{"compound": "galena (PbS)", "system": "point defect Mn(Pb), site fraction 1/16", "method": "HSE06", "calculated widest gap near the Fermi level [eV]": 0.867, "calculated gap between filled and empty levels [eV]": 0.867, "net spin moment of the cell [μB]": 5, "largest spin moment on one atom [μB]": 4.536, "experimental value": "undoped PbS (galena, Fm-3m): band gap = 0.4 eV"}
{"compound": "orthorhombic Mg₂ZnS₂Se", "space_group": "#36", "system": "(100) slab, 11.9 Å slab", "method": "r2SCAN+D4", "calculated smallest direct gap [eV]": 3.449}
{"compound": "cubic Po₃Se", "space_group": "#229", "method": "r²SCAN", "formation energy [eV/atom]": 0.09}
{"compound": "orthorhombic CaGe₂O₅", "space_group": "#55", "method": "PBE0", "calculated widest gap near the Fermi level [eV]": 5.638, "calculated gap between filled and empty levels [eV]": 5.638}
{"compound": "MgZrSn intermetallic", "system": "(001)-oriented slab, around 8 Å in thickness, indices relative to the ordered structure's axes", "method": "LDA", "work function [eV]": 4.44}
{"compound": "monoclinic NbW₄ intermetallic", "space_group": "#12", "system": "(100) slab, 6.5 Å slab", "method": "PET-OMAD-S (machine-learned potential)", "surface energy [J/m2]": 3.63}
{"compound": "tetragonal ZrCoPt₂ intermetallic", "space_group": "#139", "system": "(100) slab, 7.8 Å slab", "method": "HSE06", "work function [eV]": 4.40}
{"compound": "gallium aluminum selenide GaAlSe₂", "system": "point defect Bi(Se) (next to 3 Ga) in a sheet, x_Bi = 12.5%", "method": "HSE06", "calculated widest gap near the Fermi level [eV]": 1.286, "calculated gap between filled and empty levels [eV]": 0.000}
{"compound": "monoclinic scandium iridium oxide ScIrO₄", "space_group": "#14", "system": "(001) slab, 3.5 Å slab", "method": "r2SCAN+rVV10", "ionization energy [eV]": 6.27}
{"compound": "orthorhombic tantalum tungsten sulfide TaWS₄", "space_group": "#59", "method": "PBEsol", "remark": "doubtful: it includes the strain energy of another functional's geometry", "formation energy [eV/atom]": -1.00}
{"compound": "trigonal Ag₂Cu₅Al₅ intermetallic", "space_group": "#156", "system": "point defect Au(Ag) (next to 9 Ag and 3 Cu), site fraction 1/8", "method": "r²SCAN", "density of states within about 0.4 eV of the Fermi level [states/eV per atom]": 0.298}
{"compound": "orthorhombic molybdenum cobalt nickel silicide Mo₃CoNi₂Si₃", "space_group": "#44", "system": "(100) slab, 3.7 Å slab", "method": "HSE12", "remark": "doubtful: it includes the strain energy of another functional's geometry", "surface energy [J/m2]": 1.79}
{"compound": "SnHgS2", "space_group": "P-1", "system": "(100) surface, 7.5 Å film", "method": "r²SCAN", "work function [eV]": 5.01}
{"compound": "InRhBr6", "space_group": "C2", "system": "sheet, 1 layer", "method": "r2SCAN+rVV10", "hole mass (harmonic mean over directions) [m_e]": 5.827}
{"compound": "tetragonal VCrPt₆ intermetallic", "space_group": "#123", "method": "SevenNet-l3i5 (machine-learned potential)", "energy of mixing from VPt3 and CrPt3 in the Pm-3m structure [meV/atom]": -6.678}
{"compound": "monoclinic Ba₂Pd₆BAs", "space_group": "#12", "system": "neutral point defect Hᵢ, relative to the pure elements, supercell of 30 atoms", "method": "r²SCAN", "formation energy [eV]": 0.01}
{"compound": "triclinic Ba₃Sr₃Ca₈ intermetallic", "space_group": "#2", "system": "neutral point defect Sr(Ca) (next to 4 Ba, 6 Ca and 2 Sr), simulation box of 28 atoms", "method": "r²SCAN", "mean outward shift of the defect site's first shell of neighbours [Å]": 0.045, "largest shift of a host atom [Å]": 0.066}
{"compound": "Hf2Zr2SnS10", "space_group": "C2/m", "method": "rVV10", "bulk modulus [GPa]": 38}
{"compound": "monoclinic W₂Mo₈Cr intermetallic", "space_group": "#12", "system": "(100) slab, 7.6 Å slab", "method": "r²SCAN", "mean distance to the nearest neighbour [Å]": 2.613, "distance between the film's outermost nuclei [Å]": 6.571, "shortest distance between two atoms [Å]": 2.573}
{"compound": "MoP", "space_group": "I41md", "system": "(110) surface, 6.8 Å film", "method": "BEEF-vdW", "remark": "doubtful: it includes the strain energy of another functional's geometry", "surface energy [J/m2]": 1.98}
{"compound": "orthorhombic SiGe", "space_group": "#51", "system": "(100) slab, 7.8 Å film with H-terminated surfaces", "method": "HSE06", "distance between the film's outermost nuclei other than H [Å]": 5.907, "shortest distance between two atoms other than H [Å]": 2.349}
{"compound": "triclinic InTaOBr₄", "space_group": "#1", "system": "neutral point defect Hᵢ, relative to the pure elements, supercell of 28 atoms", "method": "rVV10", "remark": "doubtful: it relaxed to a cell whose proportions differ from the given one's by over 8%", "formation energy [eV]": 0.88}
{"compound": "tetragonal calcium nickel silicide CaNi₄Si₂", "space_group": "#140", "method": "PBEsol", "remark": "without LO-TO splitting", "highest zone-center phonon frequency [cm-1]": 349}
{"compound": "monoclinic thallium lead hafnium selenide Tl₂PbHfSe₄", "space_group": "#15", "system": "neutral point defect Pb(Tl), simulation box of 32 atoms", "method": "revM06", "remark": "doubtful: a hybrid seldom loses a moment, so this one has probably kept a false state from its start", "calculated widest gap near the Fermi level [eV]": 1.365, "calculated gap between filled and empty levels [eV]": 0.000, "net spin moment of the cell [μB]": 0.000, "largest spin moment on one atom [μB]": 0.000}
{"compound": "trigonal Pt₅SSe₉", "space_group": "#156", "system": "neutral point defect Seᵢ, relative to the pure elements, supercell of 45 atoms", "method": "r2SCAN+D3(BJ)", "remark": "doubtful: the cell, or its vacuum, may be too small for this result", "formation energy [eV]": 1.71}
{"compound": "AlSiO3", "space_group": "P-31m", "method": "HSE06", "calculated band gap [eV]": 6.84}
{"compound": "triclinic Li₄Ge₂S₃O₃", "space_group": "#1", "method": "PBEsol+D3", "remark": "doubtful: the gap is so narrow that the bands may be crossed or inverted", "calculated band gap [eV]": 0.02}
{"compound": "monoclinic Ba₂GeNAs", "space_group": "#11", "system": "(010) slab, 4.2 Å slab", "method": "HSE06", "mean distance to the nearest neighbour [Å]": 2.255, "distance between the film's outermost nuclei [Å]": 2.360, "shortest distance between two atoms [Å]": 1.797}
{"compound": "hexagonal titanium cobalt silicide TiCoSi", "space_group": "#189", "system": "point defect Nb(Ti), site fraction 1/9", "method": "optPBE-vdW", "remark": "doubtful: the average over energy may be far from the value at the Fermi level itself, and can even change the other way", "density of states within about 0.4 eV of the Fermi level [states/eV per atom]": 0.749}
{"compound": "hexagonal lanthanum scandium nickel phosphide LaScNiP₂", "space_group": "#186", "method": "MACE-MPA-0 (machine-learned potential)", "formation energy [eV/atom]": -1.34}
{"compound": "trigonal tungsten titanium oxide WTi₂O₆", "space_group": "#162", "system": "(101̄0) slab, 17.2 Å slab", "method": "PBEsol", "density of states within about 0.2 eV of the Fermi level [states/eV per atom]": 0.556, "spin polarisation near the Fermi level [%]": 17.96, "largest spin moment on one atom [μB]": 0.277}
{"compound": "hexagonal tungsten molybdenum vanadium telluride WMo₂VTe₈", "space_group": "#187", "system": "point defect Cr(W), site fraction 1/4", "method": "r2SCAN+rVV10", "net spin moment of the cell [μB]": 4.08, "largest spin moment on one atom [μB]": 2.382}